Computed values

Calculations on AlSc5N6 (P31m, no. 157) with PBEsol yield an energy of formation of -1.80 eV per atom.